| Compound | Symmetry | Functional | Result |
|---|---|---|---|
| intermetallic BaMgNiGa2 | P4/mmm | DFT (r2SCAN) | mean imaginary part of the interband dielectric function from 800 to 2500 nm 21 |
| intermetallic VCoNiIr | Pmmm | DFT (r2SCAN) | Fermi-level density of states 0.46 per eV per atom |
| La7Ir4Pd | Cm | DFT (r2SCAN) | N(EF) including spin-orbit coupling 0.65 per eV per atom |
| Sc2MoC3 (scandium molybdenum carbide) | Pbam | DFT (r2SCAN) | Fermi-level density of states 0.35 per eV per atom |
| intermetallic BaAgIn2 | Cmcm | DFT (r2SCAN) | unscreened Drude plasma energy 3.96 eV; minimum unscreened ħω_p over polarizations 3.46 eV; lowest plasmon frequency 9.50 eV; absorptance averaged over the solar spectrum in the opaque limit 43 %; luminous transmittance of a 10 nm thick film 24 %; spectral width of the hyperbolic regime 0.00 eV |
| intermetallic LaSnBi | Cmcm | r2SCAN+rVV10 | interband contribution to ε2 at 0.5 eV 62; interband contribution to ε2 at 0.75 eV 31; interband contribution to ε2 at 1 eV 23; interband contribution to ε2 at 1.25 eV 19; interband contribution to ε2 at 1.5 eV 16; interband contribution to ε2 at 2 eV 13 |
| CdScF5 (cadmium scandium fluoride) | C2/c | DFT (r2SCAN) | hole effective mass perpendicular to the bc plane 0.69 m_0; c-axis hole effective mass 7.0 m_0; hole effective mass along b 7.2 m_0 |
| Sr3Sc(BO3)3 | R-3 | hybrid DFT (HSE06) | calculated minimum direct energy gap 6.73 eV; calculated E_gap with SO coupling 6.67 eV |